Calculated properties

When ScAg2InO4 in P-3m1 is calculated with LDA (remark: doubtful: it includes the strain energy of another functional's geometry), the heat of formation is -1.90 eV per atom.

We ran PET-OMAD-S+D3(BJ) (machine-learned potential) on wurtzite-kesterite AZTS and found that its heat of formation is -0.44 eV per atom.

We ran SevenNet-l3i5 (machine-learned potential) on In4AlSb4As in Imm2 and found that its heat of formation is -0.15 eV per atom.

We ran rev-vdW-DF2 on MoSeTe in R3m and found that its heat of formation is -0.45 eV per atom.

When NbW3CN3 in Amm2 is calculated with r2SCAN, the heat of formation is -0.49 eV per atom.

We ran LAK on SrAl2C2 in P-3m1 and found that its heat of formation is -0.21 eV per atom.

We ran SOGGA on Ca2Mn4PbGe3 in Amm2 and found that its heat of formation is -0.20 eV per atom.

When InGa3AsSb3 in P3m1 is calculated with LDA, the heat of formation is -0.11 eV per atom.

When Pb3S2Se in P-3m1 is calculated with PET-OMAD-S (machine-learned potential), the heat of formation is -0.54 eV per atom.

When Cd2YBiO6 in R3 is calculated with PBEsol, the heat of formation is -1.68 eV per atom.

We ran SevenNet-l3i5 (machine-learned potential) on Au2Ag3In in P-6m2 and found that its heat of formation is -0.01 eV per atom.

We ran r2SCAN on Cu2NiSiS3Te in Cm and found that its heat of formation is -0.42 eV per atom.